Simulation summary

GGA-PBEsol run on A15 Ta₃Sn finished: E_form = -0.08 eV per atom
r²SCAN run on ordered Mg₀.₅Cd₀.₅S₀.₅Se₀.₂₅Te₀.₂₅ [Amm2] finished: E_form = -1.06 eV per atom
RPA@r2SCAN run on Au₃In₂ [R3̄m] finished: E_form = -0.07 eV per atom
PET-MAD-S 1.6 (machine-learned potential) run on Cu₂ZnGeS₄ [P1] finished: E_form = -0.59 eV per atom
PET-MAD-S 1.6 (machine-learned potential) run on ordered GeSe₀.₇₅Te₀.₂₅ [R3m] finished: E_form = 0.04 eV per atom
MS-B86bl run on LiTiPb2O6 [R3] (remark: doubtful: it includes the strain energy of another functional's geometry) finished: E_form = -1.54 eV per atom
r²SCAN run on LaCoInGaBi [P1] finished: E_form = -0.35 eV per atom
MACE-MPA-0 (machine-learned potential) run on ErV₂ [P6/mmm] (remark: doubtful: it relaxed to a cell whose proportions differ from the given one's by over 8%) finished: E_form = 0.44 eV per atom
MS2 run on ScPd₂Co [P4/mmm] finished: E_form = -0.66 eV per atom
GGA-PBEsol run on Ca2AsH [P4/nmm] finished: E_form = -0.98 eV per atom
r2SCAN+SOC run on Ta5Nb3N6 [C2/m] finished: E_form = -1.08 eV per atom
GGA-PBEsol run on YRu₃B₂ [P6/mmm] finished: E_form = -0.48 eV per atom